First-principles data

Formula	Space group	Method	ΔEf [eV/atom]
MgCd3Se2Te2	Amm2	PET-MAD-S 1.6 (machine-learned potential)	-0.81
Na2CaSnBr6	R3	r2SCAN+SOC	-1.75